Calculated properties

- bare Nb(110), ordered monolayer of the carboxylic acid C11H5F17O2 (R-COOH → RCOO* + ½ H2, R = 1H,1H,2H,2H-perfluorodecyl), 3.72 molecules per nm², 2 per cell: BEEF-vdW on rev-vdW-DF2 geometries (remark: this kind of calculation missed its lab check; such changes were mostly too negative; a carboxylate has bent over, and binds through its carbon too) change in work function after coating (Δφ) 1.21 eV
- reaction 6 AlH3(N(CH3)3)(g) + 2 WOF4(g) → W(s) + WO2F2(g) + 6 AlF(g) + 6 N(CH3)3(g) + 9 H2(g): CCSD(T) with measured sublimation enthalpies Δ_rH(298 K) 3.81 eV
- α-cristobalite SiO2(101) with 4.9 single silanols per nm², band of the skeletal bend at N bonded to two C and Mo (mixed with the skeletal bend at Mo bonded to three N and O; torsion of CH3 bonded to N; one mode per cell) at the reacting site before the step O-Mo(NMe2)3* → O-MoH(NMe2)2* + MeN=CH2 (earlier: Mo(NMe2)4 binds at O-H and loses NMe2 as HNMe2), 1.6 nm² cell: GGA-PBEsol (remark: not checked against measurements; less sure, as it couples to atoms that were held) out-of-plane IR intensity per cell 3.0 km/mol
- the aqueous conversion of [La(H3SiO4)(OH)(H2O)6]⁺ (square antiprismatic, singlet, ligand bound by 1 O, protonated at O ×3) to [La(H3SiO4)(OH)(H2O)4]⁺ (octahedral, singlet, ligand bound by 1 O, protonated at O ×3), balanced by liquid water; ligand, in any protonation state: silicate: PBE0-D3(BJ)/SMD//B3LYP-D4 with no outer waters (remark: not checked against measurements) ΔG° at 25 °C 15.8 kJ/mol
- vacancy-compensated La-doped Hf₀.₅Zr₀.₅O₂ (monoclinic, P21/c) with 12.5% La on cation sites and 3.12% vacancies on O sites, Hf₁₄Zr₁₄La₄O₆₂ SQS supercell, one configuration, matched to the polar phase's (111) plane at +2% biaxial strain, own lowest-energy orientation: HSE06 on r2SCAN+rVV10 geometries (remark: not checked against measurements; the polar phase is strongly distorted) HOMO offset relative to the polar Pca2_1 film, with levels aligned at the anions -0.07 eV, CBO with respect to the polar Pca21 film, aligned at the anions -0.26 eV
- gaseous Mo(NtBu)Br2, name: dibromo(tert-butylimido)molybdenum: G0W0@ωB97X-D3(BJ)//ωB97X-D3(BJ) (remark: not checked against measurements) ionization energy of occupied level 1, counted from the highest, degenerate levels grouped 8.2 eV, ionization energy of occupied level 2, counted from the highest, degenerate levels grouped 9.0 eV, ionization energy of occupied level 3, counted from the highest, degenerate levels grouped 9.9 eV, ionization energy of occupied level 4, counted from the highest, degenerate levels grouped 10.4 eV, ionization energy of occupied level 5, counted from the highest, degenerate levels grouped 10.6 eV, ionization energy of occupied level 6, counted from the highest, degenerate levels grouped 10.7 eV
- P-4m2 phase of GaAlAs₂ with oxygen substituted for 1.56% of its arsenic atoms (3.4×10²⁰ dopants per cm³), ordered alloy, periodic array of neutral dopants, at the undoped r2SCAN lattice, site symmetry mm2, no spin-orbit coupling: TASK on r2SCAN geometries (remark: not checked against measurements; another form is close in energy, and other methods may prefer it) CBM-referenced Gamma-valley energy of the dopant-free host 0.161 eV, Gamma-valley energy shift with respect to the CB edge due to doping -0.080 eV, separation above the conduction band edge of the valley at 0.94 of the way from Γ to M, undoped host 0.354 eV, variation with doping of E_c − E_CBM for the valley at 0.94 of the way from Γ to M 0.021 eV
- NiSi2 (Fm-3m), Mo migration by the vacancy mechanism, on Ni's site, paired with a vacancy of Ni: r2SCAN meta-GGA Bader charge on Mo in the most stable configuration -0.25 e, magnetic moment of Mo in the lowest-energy state 0 μB, ΔV_rel (ground state) 2.0 Å³, closest Mo-Si contact in the lowest-energy structure 2.42 Å